Calculated properties

With rev-vdW-DF2, we obtain for CH3Cl adsorbed on Al-terminated D023-ZrAl3(110) a nearest surface Al distance from adsorbate Cl of 2.72 Å, a longest C–H bond in the adsorbed species of 1.10 Å and a C–Cl bond distance in the adsorbate of 1.81 Å.